First-principles data

| crystal | space group | system | theory | remark | result |
|---|---|---|---|---|---|
| (100)-oriented HfF4 surface | - | reaction Hf* + F* + HI(g) → HfI* + HF(g) at a top Hf atom (originally bonded to 6 F), 1.52 nm² cell | HSE06-D3(BJ)//r2SCAN+rVV10 | not checked against measurements | ΔE_uptake of the ligand 0.22 eV |
| wurtzite ZnO | P63mc | Er on Zn's site, charge +1, no free-carrier scattering, 1e20 defects/cm³, averaged over directions | PBEsol (partly with r2SCAN force constants) + T-matrix and Boltzmann transport | the same calculation in r2SCAN missed its lab check on dopants that give free carriers; the defect's scattering is probably a little low | lattice thermal conductivity κL at 300 K for a boundary mean free path of 20 nm 8.69 W m-1 K-1; lattice thermal conductivity κL at 300 K for a boundary mean free path of 100 nm 14.7 W m-1 K-1; lattice thermal conductivity κL at 300 K for a boundary mean free path of 1000 nm 20.5 W m-1 K-1 |